Calculated properties

| Crystal | Symmetry | Case | Theory | Result |
|---|---|---|---|---|
| TaCo3 | Pm-3m | on the lattice of TaRu3 | DFT-PBE | bulk modulus 82 GPa |
| Co4NiSi10 | Immm | - | MACE-MPA-0 (machine-learned potential) | shear modulus (Hill average) 70.65 GPa; Young's modulus (Hill average) 188.8 GPa; Poisson's ratio (Hill average) 0.336; longitudinal speed of sound in a polycrystal 7.654 km/s; transverse speed of sound in a polycrystal 3.802 km/s; elastic Debye temperature 539.8 K |